Simulation summary

* LaS3 in No. 63: r2SCAN+D4 monolayer ionization potential 6.54 eV, vacuum level offset ΔE_vac between the two sides of an isolated layer 0.00 eV, theoretical ΔE_g (free-standing 1L − bulk) 0.00 eV, 2D magnetization M_2D of a freestanding layer 0 μB per nm², area-normalized exfoliation energy 18.2 meV/Å^2
* PdCrTe4 in No. 10, orbitals: Cr Pd Te: r2SCAN+rVV10 monolayer ionization potential 5.22 eV, vacuum level offset ΔE_vac between the two sides of an isolated layer 0.00 eV, theoretical ΔE_g (free-standing 1L − bulk) 0.00 eV, 2D magnetization M_2D of a freestanding layer 0 μB per nm², area-normalized exfoliation energy 29.9 meV/Å^2
* Ge8Se7S in No. 2, orbitals: Ge S Se: r2SCAN+rVV10 monolayer ionization potential 5.08 eV, vacuum level offset ΔE_vac between the two sides of an isolated layer 0.00 eV, theoretical ΔE_g (free-standing 1L − bulk) 0.62 eV, 2D magnetization M_2D of a freestanding layer 0 μB per nm², area-normalized exfoliation energy 29.7 meV/Å^2